First-principles data

With r2SCAN with spin–orbit coupling, we obtain for holes in 10H-SiC (space group P3m1) a Seebeck coefficient at 300 K and a carrier concentration of 1e+18 cm⁻³ of 601 μV/K, a Seebeck coefficient at 300 K and a carrier concentration of 1e+19 cm⁻³ of 403 μV/K, a Seebeck coefficient at 300 K and a carrier concentration of 1e+20 cm⁻³ of 213 μV/K and a Seebeck coefficient at 300 K and a carrier concentration of 1e+21 cm⁻³ of 70 μV/K.

Calculations on C₂₀H₁₈Fe₃N₄O₁₈ (space group P1̄) with r2SCAN+rVV10 shifted to the HSE06 gap yield a RI at 589 nm of 1.58.

Calculations on AuInS₂ (space group Pccm) with r2SCAN+rVV10 yield an Au-site Vzz of -51.0 ×10²¹ V/m², a gold electric field gradient (EFG) asymmetry parameter of 0.02, an Au quadrupolar coupling constant CQ (absolute value) of 674 MHz and an Au NQR frequency ν_NQR (highest line) of 337 MHz.

Calculations on PtO2 on In2Se3-tet with r2SCAN+rVV10 yield an interlayer dipole step of 0.176 eV.